HSE06+D3 predicts that ordered GaTe₀.₅Se₀.₅ (P6̄m2) has a lowest optical-branch frequency at the BZ center (negative for an imaginary mode) of 15.57 cm⁻¹.

r2SCAN+D3(BJ) predicts that C₂₈H₂₂O₂S₄ (P2₁/c) (under 2 GPa) has a lowest optical-branch frequency at the BZ center (negative for an imaginary mode) of 15.55 cm⁻¹.

PET-MAD-S 1.6 (machine-learned potential) predicts that In₄N₂PSb (Amm2) has a lowest optical-branch frequency at the BZ center (negative for an imaginary mode) of 48.43 cm⁻¹.

MACE-MPA-0 (machine-learned potential) gives HfZrCuAuSn₄ (Pmm2) a lowest optical-branch frequency at the BZ center (negative for an imaginary mode) of 41.72 cm⁻¹.